We ran PW91 on CuKH2O2 in C2 (at 5 GPa) and found that its conduction-band effective mass is 0.75 m₀. When AlSc2N3 in C2/m is calculated with PET-OMAD-S (machine-learned potential), the bulk modulus B0 is 215 GPa.